Formula, Space group, Method, "Undoped Seebeck coefficient (a, 900 K) [μV/K]", "Undoped Seebeck coefficient (c, 900 K) [μV/K]"
Ag₂InGaO₄, "P-3m1, no. 164", HSE06+SOC, -462, -771